DFT results

Task: estimate the PET-OMat-S (machine-learned potential) result for TiRuAl2 [F-43m] (under 12 GPa pressure) (remark: without LO-TO splitting).
Answer: top zone-centre optical mode 399 cm-1

Task: estimate the MACE-MPA-0 (machine-learned potential) result for ScGa2AlO6 [R-3] (remark: without LO-TO splitting).
Answer: top zone-centre optical mode 654 cm-1

Task: estimate the PET-OMat-S+D3(BJ) (machine-learned potential) result for In6As5Sb [Pmm2] (remark: without LO-TO splitting).
Answer: top zone-centre optical mode 219 cm-1

Task: estimate the r2SCAN result for KSrSb [P6_3/mmc] (remark: without LO-TO splitting).
Answer: top zone-centre optical mode 143 cm-1

Q: What does rVV10 give for TiMoS4 [R3m] (-2.4% uniaxial strain along [1-100], other dimensions held) (remark: without LO-TO splitting)?
A: The top zone-centre optical mode is 431 cm-1.

Task: estimate the HSE06 result for Fe2CoGe [F-43m] (remark: doubtful: the run may have ended in a false, metastable or unconverged electronic or spin state; without LO-TO splitting).
Answer: top zone-centre optical mode 261 cm-1

Q: What does HSE06 give for CoAs2O6 [P-31m] (remark: not the ground state; without LO-TO splitting)?
A: The top zone-centre optical mode is 762 cm-1.

Task: estimate the MACE-MPA-0+D3(BJ) (machine-learned potential) result for ordered Cs0.5Na0.5Cl [P4/nmm] (remark: without LO-TO splitting).
Answer: top zone-centre optical mode 233 cm-1